- CoNiAs$_{2}$ (P$\bar{3}$m1, no. 164): r2SCAN meta-GGA mean Bader effective charge Q$_{B}$ of Co 0.17 e, mean Bader effective charge Q$_{B}$ of Ni 0.15 e, mean Bader effective charge Q$_{B}$ of As -0.16 e
- MgZr8 (I4/mmm): r2SCAN meta-GGA mean Bader basin volume V$_{Bader}$ of Mg 7.5 Å3, mean Bader basin volume V$_{Bader}$ of Zr 25.0 Å3